DFT results

When a Zn atom (bonded to 4 O; 3.47 Å from the defect) at an O vacancy (charge 0; the missing O was bonded to 2 Ga and 1 Zn; nearest metals Zn at 1.6 Å, Ga at 1.8 Å, Ga at 1.8 Å, Zn at 3.2 Å and In at 3.4 Å) in amorphous InGaZnO4 generated with a cooling rate of 270 K/ps is calculated with LAK on r2SCAN geometries (remark: such values missed their lab check; a learned potential made the glass), the nuclear quadrupole coupling constant C_Q of ⁶⁷Zn is 21.8 MHz.
We ran transition-state theory on optB88-vdW//r2SCAN+rVV10 on the reaction SiH3Me → SiCH5* + H* (SiH3Me = methylsilane) on amorphous SiO2 after drying, with exposed, strained Si and a free OH coverage of 1.4 per nm² (1.45 nm² supercell, gas pressure 10 Pa) (remark: r2SCAN+rVV10 missed its lab check on sticking probabilities; one patch of a glass that a learned potential made; the slab has a lower form; with estimated vibrations) and found that its lg(k/s⁻¹) for the reaction starting from the adsorbed state, 250 °C is 6.7.